compound	space group	case	theory	average DOS within approximately ±0.4 eV of the Fermi level [states/eV per atom]
TiNb	I4/mmm	neutral Nb-on-Ti antisite (next to 6 Nb and 8 Ti), 32-atom cell	HSE03	1.375